First-principles data

Compound & Space group & System & Theory & Remark & Result \\
\hline
Ni3Ge2 & P2/c & As substituting for Ge (6-fold site), 1 in 12 & PBEsol & - & density of states within about 0.4 eV of the Fermi energy 0.509 states/eV per atom \\
MgCo₆P₄ & P6̄m2 & - & HSE06 & - & density of states within about 0.4 eV of the Fermi energy 0.315 states/eV per atom \\
D0c Pt₃Al & - & nickel substituting for aluminum, with 25% nickel & WC & - & density of states within about 0.4 eV of the Fermi energy 0.926 states/eV per atom; spin polarization ratio near the Fermi energy -13.22 %; total spin magnetic moment of the cell 1.151 Bohr magnetons; maximum local spin moment 0.692 Bohr magnetons \\
MgY8S4 & C2/m & neutral C interstitial, 26-atom cell & LDA & - & density of states within about 0.4 eV of the Fermi energy 0.715 states/eV per atom \\
InCoF₆ & R3̄ & - & r²SCAN+SOC & doubtful: the run may have ended in a false, metastable or unconverged electronic or spin state & density of states within about 0.4 eV of the Fermi energy 0.346 states/eV per atom \\
Zr4ZnO2 & P21/m & neutral Zr vacancy (16-fold site), 28-atom cell & r²SCAN+SOC & - & density of states within about 0.4 eV of the Fermi energy 0.444 states/eV per atom \\
La₃Pt₄Ga₄ & C2/m & nickel substituting for platinum (6-fold site), 1-in-12 replacement & PBEsol & - & density of states within about 0.4 eV of the Fermi energy 0.493 states/eV per atom \\
PdAl & P2₁3 & hafnium substituting for palladium, 1-in-16 replacement & HSE06 & - & density of states within about 0.4 eV of the Fermi energy 0.184 states/eV per atom \\
A15 Mo3Ge & Pm-3n & Ni substituting for Ge, 12.5% Ni & r²SCAN+SOC & - & density of states within about 0.4 eV of the Fermi energy 0.490 states/eV per atom \\
Hf₆FeGe₂ & P31m & neutral hafnium self-interstitial, 27-atom supercell & HSE06 & - & density of states within about 0.4 eV of the Fermi energy 0.575 states/eV per atom \\
CaAuAl4Ge2 & R-3m & neutral C interstitial, 32-atom cell & PBEsol & - & density of states within about 0.4 eV of the Fermi energy 0.245 states/eV per atom \\
Co₇NiB₈ & Pm & - & HSE06 & - & density of states within about 0.4 eV of the Fermi energy 0.169 states/eV per atom \\
Ba₄SrCa₃Bi₄ & I4̄2m & - & PBEsol & - & density of states within about 0.4 eV of the Fermi energy 1.184 states/eV per atom; Voigt–Reuss–Hill shear modulus 9.36 GPa; E_VRH 25.11 GPa; largest normal-mode wavenumber at the simulation cell's Brillouin-zone center 179.5 cm-1; excess enthalpy over a mechanical mixture of P4/nmm BaCaBi and P4/nmm BaSrBi 6.629 meV atom⁻¹; ν (Hill average) 0.341 \\
SrYCr₂O₈ & I4̄m2 & neutral vacant oxygen site (site 2 of 2), 36-atom supercell & r2SCAN & - & density of states within about 0.4 eV of the Fermi energy 0.348 states/eV per atom; spin polarization ratio near the Fermi energy 96.91 %; total spin magnetic moment of the cell 5 Bohr magnetons; maximum local spin moment 2.020 Bohr magnetons \\
ordered W₀.₇₅Mo₀.₂₅C & P6̄m2 & neutral vacant carbon site (next to 3 Mo and 3 W), 32-atom supercell & HSE06 & - & density of states within about 0.4 eV of the Fermi energy 0.147 states/eV per atom \\
FeCoNi₄ & P3m1 & - & HSE06 & - & density of states within about 0.4 eV of the Fermi energy 0.387 states/eV per atom; spin polarization ratio near the Fermi energy -45.21 %; maximum local spin moment 3.171 Bohr magnetons \\
SrPbCrReO₆ & F4̄3m & - & LDA+U & doubtful & density of states within about 0.4 eV of the Fermi energy 0.284 states/eV per atom; spin polarization ratio near the Fermi energy -59.77 %; maximum local spin moment 2.638 Bohr magnetons \\
Hf₃ZrBi₂P₂ & P3m1 & antimony substituting for bismuth (next to 6 Hf), with 12.5% antimony & MGGAC & - & density of states within about 0.4 eV of the Fermi energy 0.283 states/eV per atom \\
BiInSb₂Te₆ & P1 & - & rVV10 & - & density of states within about 0.4 eV of the Fermi energy 0.215 states/eV per atom \\
InGa₅N₅Sb & P3m1 & neutral fluorine interstitial, 36-atom supercell & r²SCAN+SOC & - & density of states within about 0.4 eV of the Fermi energy 0.087 states/eV per atom \\
Ta₅CN₄ & P6̄m2 & phosphorus substituting for nitrogen (site 2 of 2), 1-in-16 replacement & HSE06 & - & density of states within about 0.4 eV of the Fermi energy 0.226 states/eV per atom \\
GaAlNP & P4̄m2 & lead substituting for aluminum, 1-in-8 replacement & HISS & - & density of states within about 0.4 eV of the Fermi energy 0.050 states/eV per atom \\
Ta₇Mo & Pmmm & neutral antisite tantalum on the molybdenum sublattice, 32-atom supercell & r²SCAN+D3(BJ)-ATM & - & density of states within about 0.4 eV of the Fermi energy 1.142 states/eV per atom \\
Mg₆GaO₈ & Fm3̄m & neutral vacant magnesium site, 30-atom supercell & r²SCAN-L & - & density of states within about 0.4 eV of the Fermi energy 0.764 states/eV per atom \\